Calculated properties

Formula  Space group  Case  Functional  Remark  Result
triclinic C46H54Si2  P-1  external pressure of 2 GPa  r²SCAN+D3(BJ)  without LO-TO splitting  highest zone-center phonon frequency 3242 cm-1
InAl5As4P2  P3m1  -  HSE06  -  lattice constant a 4.008 Å; lattice constant c 19.75 Å; density 3.695 g/cm³; mean distance to the nearest neighbour 2.432 Å; shortest distance from As to its first shell of neighbours 2.454 Å; longest distance from As to its first shell of neighbours 2.636 Å
CsIn3  I-4m2  -0.5% uniaxial strain along [001]  HSE06  -  mean transverse strain 0.081 %
orthorhombic C4H6I2N2Zn  Cmcm  external pressure of 1 GPa  SevenNet-0+D3(BJ) (machine-learned potential)  -  lowest optical phonon at the zone centre (negative if imaginary) -41.71 cm⁻¹